Simulation summary

HSE06 hybrid DFT gives a Va_{Se} center in orthorhombic SbAsSe3 [Pnma, No. 62] (4c site (0.5, 0.25, 0.12)) a transition level above valence band (+2/-2) of 0.78 eV and a transition level below conduction band (+2/-2) of 0.15 eV.
r2SCAN meta-GGA predicts that the (011) orthorhombic Ta4W3Fe surface [Pmmm, No. 47] (outermost layer a half-occupied layer of TaFe, subsurface TaW) has a mean surface energy of 3.35 J/m² and a mean tensile surface stress averaged over directions of 2.5 N/m.
HSE06 hybrid DFT gives a S_{N} center in 3C-aluminum nitride a transition level above valence band (+1/0) of 4.48 eV and a transition level below conduction band (+1/0) of 0.08 eV.
r2SCAN meta-GGA gives the (131) orthorhombic LaNiGa2 surface [Cmmm, No. 65] (outermost layer Ni, subsurface Ga) an outer atoms move out from slab middle (Ni) of -0.56 Å.
HSE06 hybrid DFT gives a C_{Sb} center in rhombohedral CdGa4Sb4Se [R3m, No. 160] (Wyckoff site 3a, x = 0, y = 0, z = 0.75) a transition level above valence band (0/-1) of 0.03 eV and a transition level below conduction band (0/-1) of 0.77 eV.
r2SCAN meta-GGA gives a (11-20)-oriented surface of rhombohedral silver titanium phosphate (AgTi2(PO4)3) [R-3c, No. 167] (outermost layer 4 O, subsurface P and 2 P) an outer atoms move out from slab middle (O) of 0.05 Å.
r2SCAN with HSE06 band edges predicts that a Br_{S} center in hexagonal KNbS2 [P63/mmc, No. 194] has a unpaired electrons (charge +1) of 0.00 and a unpaired electrons (charge 0) of 1.
HSE06 hybrid DFT predicts that the (001) surface of Sr2InIrO6 [P21/c] (ending in 2 O over InIr, from the bulk band edges) has an ionization energy of 5.25 eV.
r2SCAN meta-GGA gives a random mixed crystal of Sn(O1−xTex)2 (x = 0.0625) [P42/mnm, No. 136] (remark: The cell didn't keep the structure that is given, since its atoms moved up to 2.2 Å from their sites, so its values are those of a distorted form; The semilocal gap was 1.58 eV narrower at other k-points than at the end members' valleys, so the gap is too wide by about that) a volume of 13.3 Å³ per atom.
r2SCAN meta-GGA predicts that the (10-11) hexagonal ScTaN2 surface [P63/mmc, No. 194] (outermost layer N, subsurface Sc) has a work function of 3.43 eV.
HSE06 hybrid DFT gives a Mg_{In} center in bixbyite indium oxide (remark: the host may rearrange around Mg_In(+1)) a transition level above valence band (+1/0) of 0.36 eV and a transition level below conduction band (+1/0) of 2.25 eV.
r2SCAN+rVV10 predicts that a (010)-oriented surface of monoclinic indium sulfide (In2S3) [Cc, No. 9] (outermost layer InS2, subsurface InS) has a surface energy of 0.55 J/m².